potassium dichloroiodate in P63/mmc, Ba incorporated on the K sublattice (Ba_K), site fraction 1/8 by PBEsol => substitution energy -1.17 eV